Simulation summary

YFe4Ge2 in P42/mnm, no spin by DFT (r2SCAN) → formation energy 0.09 eV per atom